DFT results

formula & symmetry & functional & K$_{0}$ [GPa] \\
\hline
CuTiF$_{6}$ & P$\bar{1}$ & r2SCAN+U & 23 \\